Computed values

Within DFT-HSE06, a (110) film of MgF2 (magnesium fluoride) (about 10 Å thick) is found to have a calculated smallest direct gap of 8.039 eV.